First-principles data

According to r2SCAN meta-GGA, the (110) surface plane of Mn2Sc2O7 (Fd-3m) (slab: large) has an OH adsorption energy (r2SCAN) of 0.93 eV.
At the r2SCAN meta-GGA level, the (11-21) surface plane of niobium digermanide (P6222) shows an OH adsorption energy (r2SCAN) of -1.36 eV, an OOH adsorption energy (r2SCAN) of 2.03 eV and a r2SCAN adsorption energy difference (OH minus OOH) of -3.385 eV.
At the r2SCAN meta-GGA level, the (001) surface of Mg2PdAg (P4/mmm) shows an OH adsorption energy (r2SCAN) of -1.59 eV.
According to r2SCAN meta-GGA, the (001) surface plane of TlCu2Te2 (I4/mmm) has an OH adsorption energy (r2SCAN) of 0.45 eV, an OOH adsorption energy (r2SCAN) of 3.86 eV and a r2SCAN adsorption energy difference (OH minus OOH) of -3.406 eV.